r²SCAN predicts that AlBN2 (Pmc21, #26) (at 6 GPa) has a volume of 8 Å³/atom.
LDA gives NbSiAs (P4/nmm, #129) (-3% biaxial strain in the (110) plane) a density of states within about 0.2 eV of the Fermi level of 0.183 states/eV per atom, an energy relative to the unstrained cell of 41.76 meV/atom and a mean in-plane stress, positive in tension of -14.99 GPa.
PET-OMat-S (machine-learned potential) predicts that NaHg2GaS4 (I-42m, #121) has a shear modulus (Hill average) of 12.82 GPa, a Young's modulus (Hill average) of 35.03 GPa, an elastic constant C11 of 61.65 GPa, an elastic constant C12 of 38.37 GPa, an elastic constant C13 of 39.53 GPa and an elastic constant C33 of 44.16 GPa.
HSE06 predicts that CsZnBiF6 (P312, #149) (remark: without LO-TO splitting) has a highest zone-center phonon frequency of 438 cm-1.